Calculated properties

[HSE06] α-Al2O3 in R-3c, rhombohedral, vacancy–F complex (V_O–F_O), net spin 0 μB at charge +1 and 1 μB at charge 0, in a metastable form at charge +1: transition level ε(+/0) measured from the VBM = 6.67 eV, transition level ε(+/0) measured down from the CBM = 1.45 eV
[r2SCAN] baddeleyite-type HfO2, W interstitial, net spin 0 μB at charge +4 and 1 μB at charge +3 (remark: the spin is unsure; this method missed its lab check): transition level ε(4+/3+) measured from the VBM = 1.63 eV, transition level ε(4+/3+) measured down from the CBM = 2.96 eV
[r2SCAN] 4H-SiC in P63mc, hexagonal, Ru incorporated on the Si sublattice, on the hexagonal site of Si, net spin 0 μB at charge 0 and 1 μB at charge -1 (remark: this method missed its lab check): transition level ε(0/−) measured from the VBM = 2.35 eV, transition level ε(0/−) measured down from the CBM = 0.26 eV
[HSE06] HfZrO4 in Pc, Mg on Hf's site next to Ti on Hf's site, an ordered alloy, in its lowest form at each charge (remark: its two charges lie on unlike sites or axes; not checked against measurements): transition level ε(0/2−) measured from the VBM = 1.14 eV, pressure coefficient of the energy separation from the VBM up to the (0/-2) level = 4 meV/GPa, shift per unit pressure of the (0/-2) trap depth measured from the conduction band edge, EC − ET = 7 meV/GPa
[HISS] diamond cubic Si in Fd-3m, Bi on Si's site next to interstitial Si, net spin 0 μB at charge +1 and 1 μB at charge 0, in a metastable form at charge 0 (remark: this method missed its lab check): transition level ε(+/0) measured from the VBM = 1.19 eV, transition level ε(+/0) measured down from the CBM = 0.23 eV